First-principles data

Within r2SCAN+rVV10, atomic O adsorbed on Ge(100)-(2×1), with one Cl on each dimer atom (coverage 0.78 per nm²) (remark: a bond of the surface opens) is found to have a shortest adsorbate–surface O–Ge distance of 1.78 Å.